Q: What does r²SCAN give for Be3 Te4 Zn1 [I-42m]?
A: The G-modulus is 37 GPa and the elastic modulus is 91 GPa.

Q: What does r²SCAN give for NiPtBe2 [P4/mmm]?
A: The volume per atom is 10.1 Å³/atom.

Q: What does HSE06 give for Be2 O7 Si1 Y2 [P21]?
A: The computed band gap is 6.23 eV.

Task: estimate the r2SCAN+rVV10 result for Ge1 P3 Rb1 Si1 Sn1 [I4/m].
Answer: density 3.32 g cm⁻³, energy relative to competing phases 68 meV/atom and energy of cohesion 3.67 eV per atom

Task: estimate the r2SCAN+rVV10 result for Pd1 Te3 [P2/m].
Answer: volume per atom 26.4 Å³/atom

Q: What does r²SCAN give for the Ba5 Mg2 O16 Si4 Sr1 (010) surface [C2]?
A: The surface energy γ is 1.00 J m-2.

Task: estimate the r²SCAN result for GaAl3Ge2SbAs3 [R3m].
Answer: G-modulus 43 GPa and elastic modulus 106 GPa

Task: estimate the a fit to the RPA's screening (on r2SCAN's bands) result for Al2Si2O7 [C2/m].
Answer: range-separation parameter μ 1.48 Å⁻¹